Calculated properties

cubic Na$_2$S; PBE; K$_0$: 28 GPa [experiment: bulk modulus = 49.4 GPa (antifluorite)]
Al$_2$TaTi in P4/mmm, tetragonal; LDA (remark: without LO-TO splitting); top zone-centre optical mode: 317 cm-1
zinc-blende AlP in F-43m, -2% uniaxial strain along [001]; GLLB-SC (remark: doubtful: the result may have an error that comes from the set-up or the analysis); CBM effective mass: 0.35 mₑ
BN in F-43m, -3% biaxial strain in the (001) plane; GFN1-xTB (tight binding); softest optical mode frequency at q = 0 (negative if unstable): 1045 cm-1
rock-salt TaC in Fm-3m, +1.6% biaxial strain in the (001) plane, other dimensions held; r²SCAN (remark: without LO-TO splitting); top zone-centre optical mode: 542 cm-1
BiLi$_3$ in Fm$\bar{3}$m, cubic, on the lattice of Li3Sb; PBEsol; calculated direct gap E$_g$,dir: 1.485 eV
LiF, +0.5% biaxial strain in the (111) plane; PBEsol; cell parameter a: 4.014 Å; density ρ: 2.665 g/cm³; mean nearest-neighbour (NN) spacing: 2.007 Å; shortest F–neighbor distance in the first coordination shell: 2.007 Å; largest F–ligand distance in the first coordination shell: 2.007 Å; out-of-plane strain ε$_⊥$ for the (111) orientation: -0.212 % [experiment: unstrained LiF (Fm-3m): density = 2.639 g/cm³ (single crystal, 298 K); unstrained LiF (sodium chloride structure, Fm-3m): a = 4.02 Å (298 K)]
RhS$_2$ in P4$_2$/mnm, tetragonal; PBE; density of states N(E) averaged over approximately E$_F$ ± 0.2 eV: 1.198 states/eV per atom